DFT results

When SmCrSe3 (Pnma, #62) is calculated with DFT-r2SCAN, the ΔE_f is -1.5 eV atom⁻¹. We ran DFT-PBEsol on Tl2HgGeTe4 (I-42m, #121) and found that its full-QHA α_V/3 at 300 K (PBEsol) is 36.6 10⁻⁶/K and its fraction of the positive thermal expansion canceled by negative-Grüneisen modes at 300 K (PBEsol) is 1 %.